compound & space group & method & remark & ΔE$_{mix}$ vs. P-1 AuSeCl and P-1 AuSeBr [meV atom⁻¹] \\
\hline
Au$_{4}$Se$_{4}$BrCl$_{3}$ & P1 & DFT (LDA) & doubtful: it includes the strain energy of another functional's geometry & 0.972 \\
Au$_{2}$Se$_{2}$BrCl & P1 & r2SCAN+rVV10 & doubtful: it includes the strain energy of another functional's geometry & 0.386 \\